Computed values

Hf$_{3}$Te (space group I-4) by r2SCAN meta-GGA -> volume 22.0 Å³ per atom